First-principles data

compound & space group & case & functional & remark & result \\
\hline
Sc2NS & P63/mmc & - & DFT-PBEsol & - & lowest zone-centre optic mode frequency (negative when imaginary) 136.0 1/cm; phonon-induced electrical resistivity parallel to the basal plane at 300 K 14.86 μΩ cm; phonon-induced electrical resistivity in the c direction at 300 K 153.4 μΩ cm; electron-phonon coupling constant λ 0.298; electron MFP at 300 K 7.261 nm \\
BaIrSiO6 & P312 & - & DFT-PBEsol & doubtful & lowest zone-centre optic mode frequency (negative when imaginary) 85.05 1/cm \\
YScAg4 & C2/m & +0.5% biaxial strain in the (010) plane & DFT-r2SCAN & - & lowest zone-centre optic mode frequency (negative when imaginary) 75.82 1/cm \\
monoclinic ZnSeF & C2, no. 5 & +0.8% equibiaxial strain in (001) & DFT-r2SCAN & - & lowest zone-centre optic mode frequency (negative when imaginary) 65.28 1/cm \\
monoclinic FrBr₂ & C2/m, no. 12 & - & DFT-PBEsol & - & lowest zone-centre optic mode frequency (negative when imaginary) 12.90 1/cm; ε∞ (isotropic average) 3.810; static refractive index n(0) averaged over directions 1.952 \\
monoclinic CdBa₂O₃ & C2/c, no. 15 & constrained to the Ba₂ZnO₃ lattice & DFT-r2SCAN & - & lowest zone-centre optic mode frequency (negative when imaginary) 41.77 1/cm; ε∞ (isotropic average) 4.281; static refractive index n(0) averaged over directions 2.069 \\
B1 ScS & - & [001] axis strained uniaxially by -0.75% & optB86b-vdW & - & lowest zone-centre optic mode frequency (negative when imaginary) 317.6 1/cm \\
tetragonal RhTa₅ & P4/mmm, no. 123 & - & DFT-HSE06 & - & lowest zone-centre optic mode frequency (negative when imaginary) 74.64 1/cm \\
trigonal Cd₄SSe₂Te & P3m1, no. 156 & - & PET-OMat-S (machine-learned potential) & - & lowest zone-centre optic mode frequency (negative when imaginary) 26.74 1/cm; direction-averaged lattice contribution to the thermal conductivity at 300 K 4.109 W m⁻¹ K⁻¹; lattice contribution to the thermal conductivity normal to the c axis at 300 K 4.307 W m⁻¹ K⁻¹; κL along the c axis at 300 K 3.711 W m⁻¹ K⁻¹; average κL at 300 K (isotopically pure) 4.167 W m⁻¹ K⁻¹ \\
orthorhombic Pb₃ZnS₂Se₂ & Pmm2, no. 25 & - & PET-OMAD-S (machine-learned potential) & - & lowest zone-centre optic mode frequency (negative when imaginary) -109.1 1/cm \\
In3AlSe6 & R3 & +1.5% biaxial strain in the (0001) plane, other dimensions held & SevenNet-0 (machine-learned potential) & - & lowest zone-centre optic mode frequency (negative when imaginary) 17.06 1/cm \\
orthorhombic GaIrRuCa₂Si & Pmm2, no. 25 & shear strain of +4.5% between the [010] and [100] directions & DFT-r2SCAN & - & lowest zone-centre optic mode frequency (negative when imaginary) 127.1 1/cm \\
CaWO4 & P2/c & - & DFT-PBEsol & - & lowest zone-centre optic mode frequency (negative when imaginary) 78.54 1/cm \\
orthorhombic TiHfC₂ & Pmmn, no. 59 & - & DFT-PBEsol & - & lowest zone-centre optic mode frequency (negative when imaginary) 151.6 1/cm; electron-phonon coupling constant λ 0.211; electron MFP at 300 K 18.54 nm \\
orthorhombic Al₄GaPAs₄ & Imm2, no. 44 & - & DFT-r2SCAN & - & lowest zone-centre optic mode frequency (negative when imaginary) 80.27 1/cm; ε∞ (isotropic average) 8.530; static refractive index n(0) averaged over directions 2.921 \\
tetragonal PdBaSiGe₂ & I4mm, no. 107 & +2% equibiaxial strain in (100) & DFT-HSE06 & - & lowest zone-centre optic mode frequency (negative when imaginary) 100.4 1/cm \\
rhombohedral PdInAu & R3̄m, no. 166 & - & MACE-MPA-0 (machine-learned potential) & - & lowest zone-centre optic mode frequency (negative when imaginary) 29.24 1/cm \\
hexagonal NiCu₃Mo₂ & P6̄m2, no. 187 & constrained to the Mo₂Ru₃Ni lattice & PET-OMat-S (machine-learned potential) & - & lowest zone-centre optic mode frequency (negative when imaginary) 60.64 1/cm \\
CuNiSb & F-43m & - & MACE-MPA-0 (machine-learned potential) & - & lowest zone-centre optic mode frequency (negative when imaginary) 116.3 1/cm \\
PtIn2 & Fm-3m & +2.25% uniaxial strain along [110] & DFT-HSE06 & - & lowest zone-centre optic mode frequency (negative when imaginary) 128.3 1/cm \\
rhombohedral SnGe₄ & R3m, no. 160 & [0001] axis strained uniaxially by +0.8% & PET-OMat-S (machine-learned potential) & - & lowest zone-centre optic mode frequency (negative when imaginary) 35.23 1/cm \\
rhombohedral LiNaCsAs & R3m, no. 160 & - & DFT-PBEsol & - & lowest zone-centre optic mode frequency (negative when imaginary) 52.81 1/cm \\
PtAl7 & P-1 & - & EAM (force field) & - & lowest zone-centre optic mode frequency (negative when imaginary) 100.3 1/cm \\
ramsdellite-type TiO₂ & - & at p = 5 GPa & rigid-ion Morse (force field) & - & lowest zone-centre optic mode frequency (negative when imaginary) 71.65 1/cm \\
monoclinic NbTaSn₂O₇ & Cm, no. 8 & [001] axis strained uniaxially by +3% & DFT-PBEsol & - & lowest zone-centre optic mode frequency (negative when imaginary) 50.38 1/cm; ε∞ (isotropic average) 6.459; static refractive index n(0) averaged over directions 2.542 \\
MgPb2I6 & C2/m & - & r2SCAN+rVV10 & - & lowest zone-centre optic mode frequency (negative when imaginary) 15.14 1/cm \\
trigonal Zn₂Co₂Ge & P3̄m1, no. 164 & - & SevenNet-0 (machine-learned potential) & - & lowest zone-centre optic mode frequency (negative when imaginary) 95.26 1/cm \\
orthorhombic AgPdO₂ & Pmmm, no. 47 & - & MACE-MPA-0 (machine-learned potential) & - & lowest zone-centre optic mode frequency (negative when imaginary) 101.0 1/cm \\
CuPdZnGa & F-43m & - & MACE-MPA-0 (machine-learned potential) & - & lowest zone-centre optic mode frequency (negative when imaginary) 101.0 1/cm \\
TiNbVW & F-43m & +1.5% biaxial strain in the (001) plane, other dimensions held & DFT-r2SCAN & - & lowest zone-centre optic mode frequency (negative when imaginary) 151.5 1/cm \\
monoclinic NiCo₂Ru₂ & P2/m, no. 10 & -3% biaxial (001) strain at constant perpendicular cell length & CHGNet 0.3.0 (machine-learned potential) & - & lowest zone-centre optic mode frequency (negative when imaginary) 51.87 1/cm \\
orthorhombic AgAu₅ & Cmmm, no. 65 & [010] axis strained uniaxially by -1% & DFT-r2SCAN & - & lowest zone-centre optic mode frequency (negative when imaginary) 62.97 1/cm \\